Simulation summary

Formula & Symmetry & Case & Method & Remark & Result \\
\hline
MgAl2As2 & R-3m & - & PBE+D3(BJ) & - & density of electronic states g(E) within roughly 0.2 eV on either side of the Fermi level 0.051 states/eV per atom; G$_{Hill}$ 37.88 GPa; Young's modulus E in the Hill approximation 94.98 GPa; C$_{11}$ 125.2 GPa; C$_{12}$ 33.01 GPa; C$_{13}$ 33.77 GPa \\
La$_{2}$Co$_{2}$O$_{3}$Se$_{2}$ & I4/mmm, no. 139 & spins alternating (101) planes & PBEsol & doubtful & density of electronic states g(E) within roughly 0.2 eV on either side of the Fermi level 0.607 states/eV per atom; relative energy (reference: run with ferromagnetic initial moments) -80.43 meV per Co atom \\
ordered W$_{0.5}$Mo$_{0.5}$N & P$\bar{3}$m1, no. 164 & +1% biaxial strain in the (0001) plane & PBEsol & - & density of electronic states g(E) within roughly 0.2 eV on either side of the Fermi level 0.457 states/eV per atom; mean magnitude of the group velocity on the Fermi surface 7.077 10⁵ m/s \\
SrCaPI & P4/mmm & - & PBE & - & density of electronic states g(E) within roughly 0.2 eV on either side of the Fermi level 0.132 states/eV per atom \\
Zr$_{2}$VN$_{3}$ & Immm, no. 71 & - & PBEsol & - & density of electronic states g(E) within roughly 0.2 eV on either side of the Fermi level 0.497 states/eV per atom; spin polarization near E$_{F}$ 23.13 %; largest single-site spin moment (m$_{max}$) 1.142 Bohr magnetons \\
TiVGe4 & F222 & - & RPBE & - & density of electronic states g(E) within roughly 0.2 eV on either side of the Fermi level 0.420 states/eV per atom \\
BC2As & Pmm2 & - & PBEsol & - & density of electronic states g(E) within roughly 0.2 eV on either side of the Fermi level 0.020 states/eV per atom; G$_{Hill}$ 206.1 GPa; Young's modulus E in the Hill approximation 476.1 GPa; VRH Poisson's ratio 0.155; estimated Vickers hardness (empirical correlation) 31.12 GPa; longitudinal wave velocity of the polycrystalline aggregate 10.09 km/s \\
RuNiAl2 & P4/mmm & +1.6% uniaxial strain along [001], other dimensions held & RPBE & - & density of electronic states g(E) within roughly 0.2 eV on either side of the Fermi level 0.368 states/eV per atom; mean magnitude of the group velocity on the Fermi surface 5.092 10⁵ m/s; total energy per atom referenced to zero strain 3.086 meV/atom; uniaxial normal stress (compression negative) 4.482 GPa \\
HgSiBi$_{2}$ & P3m1, no. 156 & at 6 GPa & r²SCAN & - & density of electronic states g(E) within roughly 0.2 eV on either side of the Fermi level 0.439 states/eV per atom; mean magnitude of the group velocity on the Fermi surface 5.359 10⁵ m/s \\
GeGa$_{2}$Te$_{4}$ & R3m, no. 160 & - & rVV10 & doubtful & density of electronic states g(E) within roughly 0.2 eV on either side of the Fermi level 0.300 states/eV per atom \\
MgZr$_{2}$As$_{3}$Cl & P4/mmm, no. 123 & - & RPBE & - & density of electronic states g(E) within roughly 0.2 eV on either side of the Fermi level 0.309 states/eV per atom \\
NbO2 & - & sheet & PBE & - & density of electronic states g(E) within roughly 0.2 eV on either side of the Fermi level 0.749 states/eV per atom \\